Simulation summary

Task: estimate the HSE03 result for tetragonal Pd2TiZr [P4/mmm] (-1.5% biaxial strain in the (001) plane, other dimensions held).
Answer: calculated bandgap energy 0.0 eV

Task: estimate the r2SCAN-L result for TiFe3Tl2 [P4/mmm] (remark: doubtful).
Answer: total magnetic moment per atom 1.0 μB/atom

Q: What does DFT-r2SCAN give for SnSi4 [Imm2]?
A: The heat of formation is 0.1 eV atom⁻¹.

Q: What does HSE12s give for orthorhombic InO (indium monoxide) [Immm]?
A: The calculated smallest direct gap is 1.798 eV and the hole effective mass (harmonic mean over directions) is 0.306 m0.

Q: What does rev-vdW-DF2 give for monoclinic MoNb2Te6 [C2/m] (+0.5% biaxial strain in the (100) plane)?
A: The strain-induced change in total energy is 0.230 meV per atom and the mean in-plane normal stress in the tension-positive convention is 0.399 GPa.

Q: What does DFT-HSE06 give for MoN [Pm-3m]?
A: The electronic density of states near the Fermi level (within about 0.2 eV) is 0.272 states/eV per atom.

Q: What does r2SCAN+rVV10 give for rhombohedral Nb3Se8Zr [R-3m] (-1.2% biaxial strain in the (0001) plane)?
A: The relative change in the (0001) interplanar spacing is 0.535 %.

Task: estimate the DFT-PBEsol result for orthorhombic Al2NdNi [Cmcm] (+1% uniaxial strain along [001]).
Answer: maximum distance from Al to its first-shell neighbors 2.766 Å